Within r2SCAN, hexagonal LaHfB4 in P6/mmm is found to have a plasma energy ħω_p of 5.00 eV, an RMS Fermi velocity of 6.07 ×10⁵ m/s, a resistivity–mean free path product (ρλ) of 13.0 ×10⁻¹⁶ Ω m², a plasma frequency along the direction where it is lowest of 3.53 eV, a largest principal value of ω_p of 5.60 eV and a best-axis ρλ of 10.5 ×10⁻¹⁶ Ω m².
trigonal La3Cu2Au in P-3m1 was studied in r2SCAN, where its plasma energy ħω_p equals 4.91 eV, its RMS Fermi velocity equals 5.71 ×10⁵ m/s, its resistivity–mean free path product (ρλ) equals 11.9 ×10⁻¹⁶ Ω m², its plasma frequency along the direction where it is lowest equals 4.87 eV, its largest principal value of ω_p equals 4.99 eV and its best-axis ρλ equals 11.7 ×10⁻¹⁶ Ω m².
Within r2SCAN, tetragonal LaNiRhP2 in P4/nmm is found to have a plasma energy ħω_p of 2.31 eV, an RMS Fermi velocity of 3.43 ×10⁵ m/s, a resistivity–mean free path product (ρλ) of 38.5 ×10⁻¹⁶ Ω m², a plasma frequency along the direction where it is lowest of 2.21 eV, a largest principal value of ω_p of 2.36 eV and a best-axis ρλ of 35.3 ×10⁻¹⁶ Ω m².
tetragonal Pd2AuZn9 in P4/mmm was studied in r2SCAN, where its plasma energy ħω_p equals 8.17 eV, its RMS Fermi velocity equals 12.1 ×10⁵ m/s, its resistivity–mean free path product (ρλ) equals 9.15 ×10⁻¹⁶ Ω m², its plasma frequency along the direction where it is lowest equals 7.94 eV, its largest principal value of ω_p equals 8.28 eV and its best-axis ρλ equals 8.99 ×10⁻¹⁶ Ω m².
orthorhombic Sc4HfAs5 in Immm was studied in r2SCAN, where its plasma energy ħω_p equals 3.42 eV, its RMS Fermi velocity equals 6.74 ×10⁵ m/s, its resistivity–mean free path product (ρλ) equals 29.4 ×10⁻¹⁶ Ω m², its plasma frequency along the direction where it is lowest equals 2.85 eV, its largest principal value of ω_p equals 3.74 eV and its best-axis ρλ equals 25.5 ×10⁻¹⁶ Ω m².
Within r2SCAN, orthorhombic CuMnSbS4 in Imma is found to have a plasma energy ħω_p of 2.10 eV, an RMS Fermi velocity of 3.08 ×10⁵ m/s, a resistivity–mean free path product (ρλ) of 36.9 ×10⁻¹⁶ Ω m², a plasma frequency along the direction where it is lowest of 2.01 eV, a largest principal value of ω_p of 2.28 eV and a best-axis ρλ of 33.5 ×10⁻¹⁶ Ω m².
MgNi5P3 in Cmcm was studied in r2SCAN, where its plasma energy ħω_p equals 2.54 eV, its RMS Fermi velocity equals 2.75 ×10⁵ m/s, its resistivity–mean free path product (ρλ) equals 23.1 ×10⁻¹⁶ Ω m², its plasma frequency along the direction where it is lowest equals 2.07 eV, its largest principal value of ω_p equals 2.75 eV and its best-axis ρλ equals 19.6 ×10⁻¹⁶ Ω m².
Within r2SCAN, tetragonal LaNi2Ga2 in I4/mmm is found to have a plasma energy ħω_p of 5.20 eV, an RMS Fermi velocity of 4.85 ×10⁵ m/s, a resistivity–mean free path product (ρλ) of 9.28 ×10⁻¹⁶ Ω m², a plasma frequency along the direction where it is lowest of 3.54 eV, a largest principal value of ω_p of 5.86 eV and a best-axis ρλ of 7.32 ×10⁻¹⁶ Ω m².
SrIr2Ga2B in P4/mmm was studied in r2SCAN, where its plasma energy ħω_p equals 3.46 eV, its RMS Fermi velocity equals 4.02 ×10⁵ m/s, its resistivity–mean free path product (ρλ) equals 19.6 ×10⁻¹⁶ Ω m², its plasma frequency along the direction where it is lowest equals 3.28 eV, its largest principal value of ω_p equals 3.79 eV and its best-axis ρλ equals 19.2 ×10⁻¹⁶ Ω m².
tetragonal SrAm2Se4 in I-42d was studied in r2SCAN+rVV10, where its plasma energy ħω_p equals 0.87 eV, its RMS Fermi velocity equals 1.09 ×10⁵ m/s, its resistivity–mean free path product (ρλ) equals 80.6 ×10⁻¹⁶ Ω m², its plasma frequency along the direction where it is lowest equals 0.74 eV, its largest principal value of ω_p equals 0.93 eV and its best-axis ρλ equals 72.7 ×10⁻¹⁶ Ω m².
Within r2SCAN, orthorhombic ordered Hf0.125Zr0.875 in Immm is found to have a plasma energy ħω_p of 2.79 eV, an RMS Fermi velocity of 2.56 ×10⁵ m/s, a resistivity–mean free path product (ρλ) of 17.6 ×10⁻¹⁶ Ω m², a plasma frequency along the direction where it is lowest of 2.65 eV, a largest principal value of ω_p of 2.89 eV and a best-axis ρλ of 16.7 ×10⁻¹⁶ Ω m².
tetragonal Ti4GaSi in P4/mcc was studied in r2SCAN, where its plasma energy ħω_p equals 2.97 eV, its RMS Fermi velocity equals 2.77 ×10⁵ m/s, its resistivity–mean free path product (ρλ) equals 16.6 ×10⁻¹⁶ Ω m², its plasma frequency along the direction where it is lowest equals 2.63 eV, its largest principal value of ω_p equals 3.55 eV and its best-axis ρλ equals 11.2 ×10⁻¹⁶ Ω m².
Within r2SCAN, orthorhombic SrRh in Cmcm is found to have a plasma energy ħω_p of 3.23 eV, an RMS Fermi velocity of 4.44 ×10⁵ m/s, a resistivity–mean free path product (ρλ) of 21.9 ×10⁻¹⁶ Ω m², a plasma frequency along the direction where it is lowest of 2.44 eV, a largest principal value of ω_p of 4.18 eV and a best-axis ρλ of 13.1 ×10⁻¹⁶ Ω m².
Within r2SCAN, hexagonal Sc2CrAl3 in P6_3/mmc is found to have a plasma energy ħω_p of 2.35 eV, an RMS Fermi velocity of 3.64 ×10⁵ m/s, a resistivity–mean free path product (ρλ) of 35.3 ×10⁻¹⁶ Ω m², a plasma frequency along the direction where it is lowest of 2.19 eV, a largest principal value of ω_p of 2.43 eV and a best-axis ρλ of 32.2 ×10⁻¹⁶ Ω m².
Within r2SCAN, MgRh2Zn2 in P4/mbm is found to have a plasma energy ħω_p of 3.04 eV, an RMS Fermi velocity of 4.18 ×10⁵ m/s, a resistivity–mean free path product (ρλ) of 24.0 ×10⁻¹⁶ Ω m², a plasma frequency along the direction where it is lowest of 2.67 eV, a largest principal value of ω_p of 3.21 eV and a best-axis ρλ of 22.7 ×10⁻¹⁶ Ω m².
W18O49 in P2/m was studied in r2SCAN+U, where its plasma energy ħω_p equals 2.92 eV, its RMS Fermi velocity equals 6.83 ×10⁵ m/s, its resistivity–mean free path product (ρλ) equals 40.7 ×10⁻¹⁶ Ω m², its plasma frequency along the direction where it is lowest equals 0.15 eV, its largest principal value of ω_p equals 5.01 eV and its best-axis ρλ equals 13.9 ×10⁻¹⁶ Ω m².